In the lab, TiO2 (rutile, P42/mnm) shows a mean surface energy of 2.2 J/m² (calorimetry). At the PBE+U level, the (100) surface of titanium dioxide(B) (space group C2/m) (5.8 Å thick) shows a specific surface energy of 0.51 J m⁻².

At the GGA-PBE level, NiPt(11$\bar{2}$0) (space group R$\bar{3}$m) (9.4 Å thick) (remark: doubtful: it includes the strain energy of another functional's geometry) shows a specific surface energy of 2.24 J m⁻².